DFT results

When AlH₃Br adsorbed on the Al-terminated Al₃Ti(110) surface is calculated with r2SCAN+rVV10//rev-vdW-DF2 (remark: the same calculation in rev-vdW-DF2 missed its lab check; some starts fell apart, so it may be short-lived), the formation energy (against Al(s), HBr(g) and H2(g)) is -2.37 eV.

When the Σ15 (5-12)[11-2] symmetric tilt grain boundary in diamond-cubic C is calculated with r2SCAN (remark: not checked against measurements; a lower structure may exist), the work of separation is 6.02 J/m².

We ran r2SCAN+rVV10 on an anatase cell of 8 TiO₂ units with 4 of its titanium atoms replaced by hafnium (single quasirandom supercell with P21 symmetry at zero stress) (remark: not checked against measurements) and found that its shortest lattice constant is 3.883 Å, its middle lattice constant is 3.883 Å, its longest lattice constant is 10.043 Å, its volume per formula unit is 37.85 Å³ and its largest displacement from an ideal site is 0.16 Å.

When the reaction aniline → NHPh* + H* (by N-H scission) on monoclinic HfO₂(1̄11) hydroxylated to 2.3 OH/nm² at terminal sites and 2.3 OH/nm² at bridging sites (lateral cell area: 1.31 nm²) is calculated with optB88-vdW//r2SCAN+rVV10 (remark: r2SCAN+rVV10 missed its lab check on barriers; the adsorbed and transition states count from slightly different forms of the surface; the reference surface relaxed to a lower form; the surface rearranged as it relaxed), the activation barrier (from the adsorbed state) is 0.95 eV.

We ran PBEsol on HSE06 geometries on a substitutional Pt impurity at the Zn site (Pt_Zn) in ZnO (charge +1, spin 1/2, about Cs symmetry, nucleus: Zn with 4 O at 1.95 to 2.03 Å, 3.07 Å from the atom with the most spin) and found that its quadrupole coupling eQVzz/h of ⁶⁷Zn is 18.8 MHz and its net spin on the atom (in its Voronoi cell) is 0.003 electrons.

When the gas-phase dissociation SnH2(NMe2)2⁺ → SnH2(NMe2) + NMe2⁺ is calculated with ωB97M-V//ωB97X-D3(BJ) (remark: not checked against measurements; a ground state's spin is unsure; the ion is taken intact, though it has a lower isomer), the dissociation energy at 0 K is 4.07 eV.

When the reaction CH2CO* → CH2* + CO* on Ni-terminated δ-Ni2Si(100) (axes b < a < c) is calculated with RPBE//rev-vdW-DF2 (remark: not checked against measurements), the reaction energy (each species adsorbed separately) is -0.68 eV.

We ran HSE06 on r2SCAN geometries on an O atom (bonded to 3 In and 1 Ga at 1.96 to 2.23 Å) in amorphous InGaZnO₄ with a low mass density of 5.53 g cm⁻³ (pristine, quenched model 8) (remark: such values missed their lab check; a learned potential made the glass) and found that its quadrupole coupling C_Q of ¹⁷O is -1.82 MHz.

When the N dopant at the O site of amorphous In-Zn-O with cation ratio In:Zn = 1:2 (site average) is calculated with r2SCAN (remark: a learned potential made the glass; not checked against measurements, and a related check on crystals missed), the transition level above valence band (+1/-1) is 0.64 eV.

We ran scalar-relativistic r2SCAN on an isolated system of one neutral hydrogen atom and one neutral strontium atom (lowest state found, φ defined by V(r) = (Z_1Z_2e²/4πε_0r)φ(r)) (remark: not checked against measurements) and found that its screening function (1.2 Å apart) is 0.0102, its screening function (1.3 Å apart) is 0.00625, its screening function (1.4 Å apart) is 0.00291, its screening function (1.5 Å apart) is 0.000117 and its screening function (1.6 Å apart) is -0.00218.

We ran CCSD(T)//PBE0-D3(BJ) on the gas-phase reaction SiI3OCH3 → SiI2OCH3 + I and found that its reaction enthalpy at 298 K is 293.2 kJ/mol.

When an adatom of Ti on the Se face on free-standing monolayer WSSe (Janus 2H) is calculated with HSE06 (remark: the same atoms are lower as another defect; not checked against measurements), the binding energy of the free neutral atom to the sheet (positive if bound) is 0.91 eV.